Formula  System  Functional  Remark  Isotropic component of the ⁶⁹Ga hyperfine coupling tensor [MHz]  Smallest-magnitude principal value of the ⁶⁹Ga hyperfine tensor [MHz]  Principal value of A(⁶⁹Ga) with the second-largest magnitude [MHz]  ⁶⁹Ga hyperfine tensor eigenvalue of greatest magnitude [MHz]
amorphous InGaZnO4 generated with a cooling rate of 3 K/ps  Ga atom (neighbours O at 1.82, 1.83, 1.84 and 1.86 Å; nearest metal Ga at 3.04 Å; 2.51 Å from the defect) at interstitial H (charge 0; as H on metal; nearest metals Zn at 1.7 Å, In at 2.4 Å, Ga at 2.5 Å, Ga at 2.6 Å and In at 3.0 Å)  HSE06 on r2SCAN geometries  a learned potential made the glass; this method's Ga and In couplings were 30 to 70% too small in two measured radicals; the isotropic part lacks core polarization; this form is never the stable one in HSE06  -23.2  -23.0  -23.3  -23.4
a-GaZnO (Ga:Zn = 5:1)  Ga atom (neighbours O at 1.79, 1.83, 1.89 and 1.89 Å; nearest metal Ga at 3.00 Å; 4.53 Å from the defect) at an O vacancy holding one H (charge 0; as H on metal; the missing O was bonded to 2 Ga and 1 Zn; nearest metals Ga at 1.8 Å, Ga at 2.0 Å, Zn at 2.4 Å, Ga at 3.1 Å and Ga at 3.1 Å)  HSE06 on r2SCAN geometries  not checked against measurements; a learned potential made the glass; this method's Ga and In couplings were 30 to 70% too small in two measured radicals; the isotropic part lacks core polarization; this form is never the stable one in HSE06  52.6  48.9  49.5  59.3
amorphous Ga2O3  Ga atom (neighbours O at 1.84, 1.85 and 1.87 Å; nearest metal Ga at 2.73 Å; 1.8 Å from the defect) with the most spin in its sphere at an O vacancy holding one H (charge 0; as H on metal; the missing O was bonded to 3 Ga; nearest metals Ga at 1.7 Å, Ga at 1.8 Å, Ga at 1.9 Å, Ga at 3.3 Å and Ga at 3.3 Å)  DFT-r2SCAN  not checked against measurements; a learned potential made the glass; this method's Ga and In couplings were 30 to 70% too small in two measured radicals; the isotropic part lacks core polarization; this form is never the stable one in HSE06  2843  2765  2768  2995